rVV10 gives a sheet of ordered W0.5Mo0.5Se0.5Te1.5 [Pmn2_1] (1 layer thick) (remark: doubtful) an ionization energy of 5.1 eV.
DFT-r2SCAN predicts that the (100) surface of NaLi2AgI4 [I-42m] (13.2 Å film) has an ionization energy of 6.2 eV.
HISS gives a (11-20)-oriented surface of Cs3K2AuAs2 [R-3m] (8.9 Å thick) an ionization energy of 2.4 eV.
HSEsol predicts that a (11-20)-oriented surface of ordered CdS0.2Te0.8 [R3m] (9.0 Å thick) has an ionization energy of 6.0 eV.
HSEsol gives the (100) surface of K2CdSbH [P21/m] (14.1 Å film) an ionization energy of 2.2 eV.
DFT-r2SCAN gives a (010)-oriented surface of Na2PtTe2 [Cmc2_1] (11.4 Å thick) an ionization energy of 4.5 eV.
DFT-PBEsol predicts that the (10-11) surface of Ca2PbBr6 [P-31m] (9.0 Å film) has an ionization energy of 6.8 eV.
DFT-HSE06 gives a (010)-oriented surface of RbVO3 [Pbcm] (11.3 Å thick) (remark: doubtful: the run may have ended in a false, metastable or unconverged electronic or spin state) an ionization energy of 7.3 eV.
DFT-HSE06 predicts that a (010)-oriented surface of Lu2Si2O7 [P2_1/c] (5.3 Å thick) has an ionization energy of 7.5 eV.
DFT-HSE06 predicts that a (11-20)-oriented surface of LiAgC2 [P-6m2] (9.4 Å thick) has an ionization energy of 6.7 eV.
vdW-DF2 predicts that a (11-20) film of KCuCl2 (≈10-Å-thick layer, indices in the ordered crystal's lattice basis) has an ionization energy of 5.7 eV.
DFT-HSE06 predicts that the (11-20) surface of RbLaSe2 [R-3m] (13.2 Å film) has an ionization energy of 4.8 eV.
DFT-r2SCAN gives a (010)-oriented surface of BiAs3Se6 [P2_1/m] (7.7 Å thick) an ionization energy of 5.4 eV.
DFT-r2SCAN predicts that a (001)-oriented surface of wolframite-type FeMoO4 [P2/c] (4.9 Å thick) has an ionization energy of 5.3 eV.
HISS gives a sheet of GeAsSe [C2/m] (1 layer thick) an ionization energy of 5.4 eV.
DFT (LDA) predicts that a (001)-oriented surface of monoclinic ZnMoO4 (9.7 Å thick) has an ionization energy of 8.1 eV.
TPSS gives a (100)-oriented surface of ordered Si0.5Ge0.5 [C2] (film thickness: 12.3 Å, termination: H) an ionization energy of 4.8 eV.
HISS+SOC gives the (010) surface of Ag2SiSe3 [P21/c] (10.3 Å film) an ionization energy of 6.3 eV.
r2SCAN+D3(BJ) predicts that a (010)-oriented surface of ordered In0.6Al0.4As0.8Sb0.2 [Imm2] (4.3 Å thick) has an ionization energy of 4.9 eV.
DFT-HSE06 gives a (010) film of TiVO4 (thickness ≈ 8 Å, indexed as {100} in the underlying tetragonal cell, Se substituted for the outermost O) an ionization energy of 6.2 eV.
DFT-HSE06 predicts that a (100)-oriented surface of NaAg4Cl5 [I4/mmm] (3.9 Å thick) has an ionization energy of 6.9 eV.
r2SCAN+SOC gives a (11-20)-oriented surface of LaPtBi [P6_3mc] (4.7 Å thick) an ionization energy of 3.9 eV.
SCAN+rVV10 predicts that a (100)-oriented surface of CsKPdH4 [I-4m2] (15.2 Å thick) has an ionization energy of 4.5 eV.
HSE06+D3 gives a sheet of SiS [Cmc2_1] (4 ML) an ionization energy of 5.4 eV.